DFT results

When an O atom (bonded to 3 In; 3.30 Å from the defect) at interstitial H (charge +1; as a hydroxyl; nearest metals In at 2.7 Å, Zn at 2.7 Å, In at 2.8 Å, In at 2.9 Å and In at 3.2 Å) in amorphous In-Zn oxide (In:Zn = 5:1) is calculated with LAK on r2SCAN geometries (remark: such values missed their lab check; a learned potential made the glass; includes a lasting rearrangement of the glass), the ¹⁷O quadrupolar coupling constant C_Q is 4.35 MHz. When GaAs (F-43m) with Ca on 6.25% of the Ga sites (1.4×10²¹ cm⁻³) (periodic array of neutral dopants, at the undoped r2SCAN lattice, no spin-orbit coupling) is calculated with LAK on r2SCAN geometries (remark: not checked against measurements), the valence-band shift ΔE_v relative to the undoped crystal, aligned at the host cores is 0.094 eV, the Bloch spectral weight of the VB edge is 88 %, the percentage contribution of calcium to the valence band maximum (VBM) is 4.5 %, the dopant-induced CB edge shift (host-core reference) is 0.111 eV, the Bloch character retained by the conduction band edge is 84 % and the fraction of the conduction band edge state on calcium is 0.0 %. We ran r²SCAN on Li on Au's site in AuAl2 [Fm-3m] and found that its net Bader charge of lithium is 0.78 e, its atomic magnetic moment of lithium is 0 μB, its defect relaxation volume is -1.8 Å3 and its shortest lithium-aluminum distance is 2.57 Å. We ran r2SCAN + harmonic transition-state theory on Nᵢ migration in Ti₅Si₃ [P6₃/mcm] (along the slowest direction, in the (001) plane) (remark: not checked against measurements) and found that its log10 of the diffusion coefficient in m²/s at 100 °C is -65.9, its log10 of the diffusion coefficient in m²/s at 400 °C is -38.9, its log10 of the diffusion coefficient in m²/s at 800 °C is -26.4, its Arrhenius activation energy E_a of diffusion at 400 °C is 4.48 eV and its log₁₀[D₀/(m² s⁻¹)] at 400 °C is -5.4. When monoclinic (P21/c) ZrO2 with Ge on 3.12% of the cation sites and Sn on 3.12% of the cation sites (stress-free, one quasi-random Zr30GeSnO64 cell) is calculated with r²SCAN (remark: not checked against measurements), the ΔE relative to the polar Pca2_1 phase is -44.0 meV per formula unit. When one additional Ni atom in a low-density amorphous SiO₂ network (electron chemical potential at midgap) is calculated with HSE06 on r2SCAN geometries (remark: not checked against measurements; the glass is a bond-switching model; a higher charge may be more stable), the preferred charge state is 1 e. When the gas-phase dissociative ionization e⁻ + GeMe3(NiPr2) → GeMe2(NiPr2)⁺ + CH3 + 2 e⁻ is calculated with B2GP-PLYP-D3(BJ)//ωB97X-D3(BJ) (remark: not checked against measurements), the thermodynamic energy threshold E_thr at 0 K is 8.61 eV. When C on N's site next to Ti on Al's site in wurtzite AlN [P63mc] (charge 0, atom: C with 1 Ti at 1.90 Å and 3 Al at 1.94 Å, part of the defect) is calculated with HSE06 ΔSCF on r2SCAN geometries (remark: such values missed their lab check), the C 1s BE shift referenced to the carbon-on-nitrogen defect with charge -1 is 1.29 eV. When a C dopant on a Ga site (CGa) in β-Ga₂O₃ [C2/m] (carbon shifted off the tetrahedral gallium site on relaxation, defect charge +1) is calculated with HSE06 (partly with r2SCAN force constants) + T-matrix (remark: not checked against measurements; the defect's scattering is probably a little low; a charged defect's resonance can depend on the cell's size), the lowest resonance frequency of phonon scattering from scattering phase shifts, sharp and broad resonances alike is 3.1 THz. When a Cl atom (bonded to Cl) of intact adsorbed Cl2 on amorphous Al₂O₃ with a surface fluorine density of 7.2 nm⁻² (surface coverage 0.90 nm⁻²) is calculated with HSE06 ΔSCF on r2SCAN+rVV10 geometries (remark: its lab check passed, but had no case like this; one small patch, and a learned potential made the glass; the surface is metastable, as it has a lower form; less sure, as electrons probably drifted into a level that the hole pulls down), the BE(Cl 2p3/2) relative to E_vac of the surface prior to adsorption (single-line experimental calibration) is 207.46 eV. We ran r2SCAN with semicore states on a Ga atom (bonded to 4 O at 1.82 to 1.87 Å) in amorphous 1:4:1 indium-gallium-zinc oxide (non-defective cell, melt-quench realization 6) (remark: such values missed their lab check; a learned potential made the glass) and found that its gallium-71 quadrupolar coupling C_Q is 18.2 MHz. We ran harmonic transition-state theory on rev-vdW-DF2 on the reaction Rh(CH2CHCHCH2)(Cp)* + O* → Rh(CH2CHCCH2)(Cp)* + OH* on Rh(211) precovered with 7.9 O per nm² (lateral cell area: 1.78 nm²) (remark: this method missed its lab check on clean surfaces' barriers; the layer rearranges into a higher form than its reference, and a lower one may exist; the barrier may be too high, as the path starts above the reactants' lowest state; may be too fast, as any rise to the separated fragments isn't counted) and found that its log10 of the forward reaction rate per site in s⁻¹ at unit coverages and 200 °C is -1.8, its log10 of the forward reaction rate per site in s⁻¹ at unit coverages and 300 °C is 0.9 and its log10 of the forward reaction rate per site in s⁻¹ at unit coverages and 400 °C is 2.7. We ran HSE06 on r2SCAN+rVV10 geometries on Al₂SeTe₂ monolayer, α-In₂Se₃ structure, tellurium-aluminum-selenium-aluminum-tellurium from the bottom (optimized from a polar initial structure, lower metal tetrahedrally and upper metal octahedrally coordinated) (remark: not checked against measurements) and found that its energy of the valence band top at the Gamma point measured from the vacuum level above is -6.097 eV and its CBM energy vs. the upper vacuum level (at 0.96 of Γ→M) is -4.355 eV. When Zr adatom on a free-standing 1H-WS₂ monolayer with a nearest-neighbour S divacancy in the top layer is calculated with HSE06+rVV10 on r2SCAN+rVV10 geometries (remark: not checked against measurements; from below, a trap on the path costs more to leave), the through-sheet diffusion barrier from above, starting at the landing site is 4.94 eV and the energy barrier for penetration through the sheet from below, measured from the landing site is 1.61 eV. When the Sn_5 cluster on a 1T-PtSe₂ monolayer (lowest-energy structure found, unreacted with the surface) is calculated with rev-vdW-DF2 (remark: the same calculation in r2SCAN+rVV10 missed its lab check), the cluster binding energy per atom vs. separated adatoms on the surface (positive = bound) is 0.90 eV, the energy to remove one atom from the cluster as an isolated adatom is 1.22 eV and the fragmentation energy into adsorbed clusters of 3 and 2 atoms is 1.66 eV. When an ordered monolayer of the phosphonic acid C18H39O3P (R-PO(OH)2 → RPO3H* + ½ H2, R = octadecyl) on clean Ru(0001) (coverage 3.97 molecules nm⁻², 1 per surface cell) is calculated with r2SCAN+rVV10 on rev-vdW-DF2 geometries (remark: this kind of calculation missed its lab check; such changes were mostly too negative), the work function difference (coated minus uncoated) is -2.54 eV.